First-principles data

r2SCAN gives β-NaS(112̄0) (4.5 Å slab) a VBM depth below vacuum of 3.99 eV.
WC predicts that Ba₂ScTaS₆(112̄0) in R3̄, no. 148 (14.1 Å slab) has a VBM depth below vacuum of 5.82 eV.
WC gives Y₂Si₃N₄O₃ melilite(100) (11.5 Å slab) a VBM depth below vacuum of 4.48 eV.
PBE predicts that the (001) surface of rock-salt NaBr in Fm-3m (12.1 Å film) has a VBM depth below vacuum of 6.42 eV.